{"compound": "bare, unpassivated (101) surface of the anatase polymorph of TiO2", "system": "C atom (bonded to 3 H and C) of intact adsorbed EtOH, θ = 0.86 nm⁻²", "method": "r2SCAN ΔSCF on r2SCAN+rVV10 geometries", "remark": "not checked against measurements", "C 1s XPS binding-energy shift relative to C bonded to 3 H and C in ethanol vapor [eV]": -0.32, "initial-state part of the C 1s shift (relative to C bonded to 3 H and C in gaseous EtOH) [eV]": 0.85, "final-state (screening) part of the C 1s shift (relative to C bonded to 3 H and C in gaseous EtOH) [eV]": -1.17}
{"compound": "pristine Mo(110)", "system": "C atom (bonded to H and 2 C, and to Mo of the surface; one of 2 alike) of intact adsorbed Ru(EtCp)2, θ = 0.89 nm⁻²", "method": "RPBE ΔSCF on r2SCAN+rVV10 geometries", "remark": "not checked against measurements; partly dissociated, with a bond stretched by over 18%", "core-level C 1s binding-energy shift (relative to C bonded to H, 2 C and Ru in gaseous Ru(EtCp)2, the lower in binding energy of 2 such, after adding the adsorbate-free surface's work function) [eV]": -1.50}
{"compound": "hydrogen-passivated Si(100)-2×1 surface with a single H on every dimer atom", "system": "C atom (in C5H5; bonded to H and 2 C; one of 4 alike) of the adsorbed product of the step Si-H* + CoCp2 → Si-C5H5* + CoH(C5H5), θ = 0.85 nm⁻²", "method": "HSE06 ΔSCF on r2SCAN+rVV10 geometries", "remark": "not checked against measurements; the product may have lower forms", "carbon 1s core-electron binding energy shift (ΔCEBE) from C bonded to 4 H in gaseous CH4 [eV]": -2.05}
{"compound": "hydroxyl-covered monoclinic HfO2(001) with a bridging OH density of 7.6 × 10¹⁴ cm⁻²", "system": "C atom (in C11H24HfN3; bonded to 3 H and N; C-N 1.46 Å; one of 4 alike) of reacted HfCp(NMe2)3 (turned into C11H24HfN3 (with H from the slab, on Hf and O)), θ = 0.95 nm⁻²", "method": "r2SCAN ΔSCF on r2SCAN+rVV10 geometries", "remark": "not checked against measurements; other products may be lower", "XPS C 1s chemical shift referenced to C bonded to 3 H and one N in gaseous tris(dimethylamido)cyclopentadienylhafnium [eV]": 0.25, "initial-state C 1s binding-energy shift vs. C bound to 3 H and N in gas-phase CpHf(NMe2)3 [eV]": 1.29, "final-state contribution to the C 1s core-level shift relative to C bonded to 3 H and N in gas-phase HfCp(NMe2)3 [eV]": -1.04}
{"compound": "TiN(111), with a full layer of NH in the places of the next N", "system": "C atom (in C7H13N2Ti; bonded to 3 H and N; one of 2 alike) of the adsorbed product of the step N-Ti(C5H5)(NMe2)2* + NH3 → N-Ti(C5H5)(NH2)(NMe2)* + HNMe2 (earlier: TiCp(NMe2)3 binds at N-H and loses NMe2 as HNMe2), coverage 1.08 per nm²", "method": "r2SCAN ΔSCF on r2SCAN+rVV10 geometries", "remark": "not checked against measurements; an idealized termination; the product may have lower forms; the hole is probably overscreened in this small cell", "core-level C 1s binding-energy shift (relative to C bonded to 3 H and N in gaseous TiCp(NMe2)3, after adding the adsorbate-free surface's work function) [eV]": -1.77, "final-state (screening) part of the C 1s shift (relative to C bonded to 3 H and N in gaseous TiCp(NMe2)3, after adding the adsorbate-free surface's work function) [eV]": -1.42}
{"compound": "gaseous ethanol (EtOH)", "system": "C atom (bonded to 2 H, O and C), isolated molecule", "method": "all-electron r2SCAN ΔSCF on r2SCAN+rVV10 geometries", "carbon 1s core-electron binding energy shift (ΔCEBE) from C bonded to 4 H in gaseous CH4 [eV]": 1.47}
{"compound": "monoclinic ZrO2", "system": "complex of C incorporated on the O sublattice and Sr incorporated on the Zr sublattice, charge 0, on the O site with 3 Zr at 2.05 to 2.16 Å, atom: C with 2 O at 1.46 to 1.57 Å, 3 Zr at 2.18 to 2.45 Å and 1 Sr at 2.76 Å, part of the defect", "method": "HSE06 ΔSCF on r2SCAN geometries", "remark": "such values missed their lab check", "C 1s binding energy minus that of interstitial carbon in charge state +4 [eV]": -6.77}
{"compound": "bare β-Ga2O3(010)", "system": "C atom (bonded to O and 2 C) of intact adsorbed acetylacetone (enol), coverage 0.73 per nm²", "method": "HSE06 ΔSCF on r2SCAN+rVV10 geometries", "remark": "not checked against measurements; the surface is metastable, as it has a lower form; at best metastable, as a reacted form is lower; a bond of the surface opens; less sure, as electrons probably drifted into a level that the hole pulls down", "ΔBE(C 1s) vs. C bound to O and 2 C in Hacac(g), with bonds of 1.25, 1.43 and 1.50 Å to heavy atoms [eV]": 0.12}
{"compound": "hydroxylated (111) surface of bixbyite-type Y2O3 with a bridging OH coverage of 3.1 nm⁻²", "system": "C atom (in C6H18N3Ti; bonded to 3 H and N; one of 6 alike) of the adsorbed product of the step O-H* + Ti(NMe2)4 → O-Ti(NMe2)3* + HNMe2, θ = 0.52 nm⁻²", "method": "PBEsol ΔSCF on r2SCAN+rVV10 geometries", "remark": "not checked against measurements; the product may have lower forms", "shift of the C 1s binding energy relative to C bonded to 3 H and N in gaseous Ti(NMe2)4, mean over 8 alike atoms [eV]": -1.06}
{"compound": "pristine Cu(111)", "system": "C atom (bonded to N and 3 C; one of 2 alike) of intact adsorbed W(NtBu)2(NMe2)2, θ = 0.67 nm⁻²", "method": "RPBE ΔSCF on r2SCAN+rVV10 geometries", "remark": "not checked against measurements", "core-level C 1s binding-energy shift (relative to C bonded to N and 3 C in gaseous W(NtBu)2(NMe2)2, after adding the adsorbate-free surface's work function) [eV]": -0.06}
{"compound": "bare NiSi(010), in the setting Pnma, whose b is the shortest axis", "system": "C atom (in C4H9S; bonded to 3 H and C) of reacted BuSH (split into C4H9S (on Si) and H (on Si)), coverage 0.89 per nm²", "method": "r2SCAN ΔSCF on r2SCAN+rVV10 geometries", "remark": "not checked against measurements; the thin slab distorts; the surface is metastable, as it has a lower form; other products may be lower; the hole is probably overscreened in this small cell", "core-level C 1s binding-energy shift (relative to C bonded to 3 H and C in gaseous BuSH, after adding the adsorbate-free surface's work function) [eV]": -0.86, "final-state (screening) part of the C 1s shift (relative to C bonded to 3 H and C in gaseous BuSH, after adding the adsorbate-free surface's work function) [eV]": -1.27}
{"compound": "hydroxylated wurtzite ZnO(10-10) with 3.0 terminal OH, 3.0 bridging OH and 3.0 H2O per nm²", "system": "C atom (in C5H5Mg; bonded to H, 2 C and Mg; one of 5 alike) of the adsorbed product of the step O-H* + MgCp2 → O-Mg(C5H5)* + CpH, θ = 0.75 nm⁻²", "method": "r2SCAN ΔSCF on r2SCAN+rVV10 geometries", "remark": "not checked against measurements; the product may have lower forms", "C 1s core-level shift with respect to C bound to H, 2 C and Mg in gas-phase magnesocene [eV]": -1.70, "initial-state effect on the C 1s BE shift relative to the C atom bonded to H, 2 C and Mg in MgCp2 vapor [eV]": -0.69, "final-state (screening) contribution to the C 1s binding-energy shift relative to C bonded to H, 2 C and Mg in gaseous MgCp2 [eV]": -1.01}